When C18H4CuF10N2O4 (P-1) is calculated with r2SCAN+rVV10 shifted to the HSE06 gap, the long-wavelength index of refraction is 1.69, the electronic dielectric constant is 2.87, the refractive index at 589 nm is 1.73, the zero-frequency electronic birefringence Δn(0) is 0.265, the birefringence (λ = 589 nm) is 0.296 and the Abbe number Vd is 23.